{"formula": "isolated neutral As–Pt diatomic system", "case": "lowest electronic state found, head-on collision, by centre-of-mass energy", "xc": "scalar-relativistic LDA", "remark": "not checked against measurements; lacks spin-orbit coupling, which matters here", "distance of closest approach (at 1 eV) [Å]": 1.681, "distance of closest approach (at 3 eV) [Å]": 1.638, "distance of closest approach (at 10 eV) [Å]": 1.530, "distance of closest approach (at 30 eV) [Å]": 1.368, "distance of closest approach (at 100 eV) [Å]": 1.142}